Calculations on a Si atom (bonded to N and 3 C) of intact adsorbed SiMe3(NMe2) on bare GaAs(110) (coverage 0.74 per nm²) with PBEsol ΔSCF on r2SCAN+rVV10 geometries (remark: not checked against measurements) yield a core-level Si 2p3/2 binding-energy shift (relative to Si bonded to N and 3 C in gaseous SiMe3(NMe2)) of 0.34 eV.

Calculations on an O atom (bonded to 1 In and 2 Ga; 3.83 Å from the defect) at an O vacancy holding two H (charge +2; as one H on metal and a hydroxyl; the missing O was bonded to 3 In; nearest metals In at 1.8 Å, In at 2.2 Å, In at 2.3 Å, In at 3.7 Å and In at 3.7 Å) in amorphous In-Ga-O with In:Ga = 3:1 with DFT (r2SCAN) (remark: not checked against measurements; a learned potential made the glass; without the cell's charged background, about 0.2 eV higher per unit of positive charge; with the core hole its sign may differ) yield an initial-state O 1s binding-energy shift (relative to its element's mean in the defect-free film) of -0.09 eV and an initial-state O 1s binding-energy shift (relative to the same atom without the defect) of 0.11 eV.